First-principles data

monoclinic AgCrF2O2 in P2_1/m was studied in r2SCAN+U, where its largest spin moment within a sphere equals 1.08 μB.
Within r2SCAN, ScMg15 in P-6m2 is found to have a permittivity at 633 nm (ε1) of -24 and a permittivity at 633 nm (ε2) of 14.
K3NpO2F5 in I41/amd was studied in r2SCAN+U, where its formation energy equals -3.2 eV per atom.
rhombohedral CS3Y8 in R-3m was studied in r2SCAN+rVV10, where its nearest neighbours (Y–C) equals 2.50 Å and its nearest neighbours (Y–S) equals 2.69 Å.
Within r2SCAN, MgZn2-type Mg2Yb is found to have an absorption of a small sphere in water (400 to 700 nm) of 26 μm²/μm³ and an absorption of a small sphere in water (700 to 1350 nm) of 2.3 μm²/μm³.
Cs3K2AuAs2 in R-3m was studied in r2SCAN+rVV10, where its electron effective mass equals 0.29 electron masses.
Within r2SCAN, orthorhombic Au3Ba2Mg in Fmmm is found to have a plasma frequency of 4.12 eV, a rms Fermi velocity of 5.12 ×10⁵ m/s, a resistivity times mean free path of 17.1 ×10⁻¹⁶ Ω m², a lowest plasma frequency of 3.06 eV, a highest plasma frequency of 4.56 eV and a resistivity times mean free path along best axis of 14.6 ×10⁻¹⁶ Ω m².
Cu3AsSe4 in P-43m was studied in r2SCAN, where its mean Bader charge (Cu) equals 0.45 e, its mean Bader charge (As) equals 0.56 e and its mean Bader charge (Se) equals -0.48 e.
monoclinic BaO8P2Tc in C2/m was studied in r2SCAN, where its electrons per atom (filled shells, O 2p) equals 5.0 and its band centre from the valence band top (filled shells, O 2p) equals -4.02 eV.
orthorhombic Ni3Sc2Zn4 in Fmmm was studied in r2SCAN, where its mean Bader charge (Sc) equals 1.52 e, its mean Bader charge (Ni) equals -0.64 e and its mean Bader charge (Zn) equals -0.28 e.
tetragonal Bi2NiZr4 in I4/mcm was studied in r2SCAN, where its electrons per atom (filled shells, Bi 6p) equals 3.6 and its band centre from the Fermi level (filled shells, Bi 6p) equals -2.89 eV.
Within r2SCAN, monoclinic AgCsO3Ti in C2/c is found to have a mean Bader charge (Cs) of 0.85 e, a mean Bader charge (Ag) of 0.56 e, a mean Bader charge (Ti) of 2.23 e and a mean Bader charge (O) of -1.21 e.